Computed values

DFT-r2SCAN run on La2Tc2O7 (Fd-3m) finished: shear modulus = 87 GPa, Young's modulus = 226 GPa
DFT-r2SCAN run on Pt2NiIn (I4/mmm) finished: shear modulus = 67 GPa, Young's modulus = 181 GPa
r2SCAN+rVV10 run on phosphorus pentasulfide (R3c) finished: shear modulus = 4 GPa, Young's modulus = 10 GPa
DFT-r2SCAN run on CdFe2Te4 (Pc) finished: shear modulus = 11 GPa, Young's modulus = 29 GPa
r2SCAN+rVV10 run on Cu2ZnGeTe3S (Cm) finished: shear modulus = 28 GPa, Young's modulus = 74 GPa
r2SCAN+rVV10 run on Hg3Cd4Te6I2 (P3m1) finished: shear modulus = 10 GPa, Young's modulus = 26 GPa
r2SCAN+rVV10 run on tetragonal silver indium sulfide finished: shear modulus = 13 GPa, Young's modulus = 38 GPa
DFT-r2SCAN run on Mn2FeRu (P4/mmm) finished: shear modulus = 66 GPa, Young's modulus = 172 GPa
DFT-r2SCAN run on Fe6Rh2Pt (P-3m1) finished: shear modulus = 79 GPa, Young's modulus = 209 GPa
DFT-r2SCAN run on thulium monotelluride (P6_3/mmc) finished: shear modulus = 40.6 GPa, Young's modulus = 102 GPa
DFT-r2SCAN run on Fe3ReO8 (C2) finished: shear modulus = 47 GPa, Young's modulus = 119 GPa
DFT-r2SCAN run on Y5FeNi (Cc) finished: shear modulus = 19 GPa, Young's modulus = 50 GPa
r2SCAN+U run on Cu2FeSc3O7 (R3m) finished: shear modulus = 52 GPa, Young's modulus = 142 GPa
DFT-r2SCAN run on V2NiH6 (Cm) finished: shear modulus = 49 GPa, Young's modulus = 127 GPa
DFT-r2SCAN run on ZnBe2Si3N6 (C2) finished: shear modulus = 161 GPa, Young's modulus = 392 GPa
r2SCAN+rVV10 run on GaO (P42/m) finished: shear modulus = 29 GPa, Young's modulus = 79 GPa
DFT-r2SCAN run on CdZn2CrN4 (I-4) finished: shear modulus = 57 GPa, Young's modulus = 152 GPa
r2SCAN+rVV10 run on Cd2Zn5Fe2S10 (Pma2) finished: shear modulus = 24 GPa, Young's modulus = 63 GPa
DFT-r2SCAN run on Ru4AlSi3 (I4/mmm) finished: shear modulus = 126 GPa, Young's modulus = 326 GPa
DFT-r2SCAN run on CoNi (P-6m2) finished: shear modulus = 103 GPa, Young's modulus = 268 GPa; vs measured: CoNi (fcc, Fm-3m): shear modulus 69.6 GPa, Young's modulus 183.4 GPa (tensile test)
r2SCAN+U run on Sr2LaYFe2Al2O11 (P4/mmm) finished: shear modulus = 93 GPa, Young's modulus = 235 GPa
DFT-r2SCAN run on BaFe2Ge2 (I4/mmm) finished: shear modulus = 35 GPa, Young's modulus = 85 GPa
DFT-r2SCAN run on Ti2NbMn4Al (P4/mmm) finished: shear modulus = 59 GPa, Young's modulus = 122 GPa
r2SCAN+U run on Mg5V3O8 (Cmcm) finished: shear modulus = 121 GPa, Young's modulus = 294 GPa